| Formula | Space group | Functional | Remark | Formation energy [eV per atom] |
|---|---|---|---|---|
| ordered Sn1.25Si0.75C | Pm | PBE+rVV10L | doubtful: it includes the strain energy of another functional's geometry | 0.59 |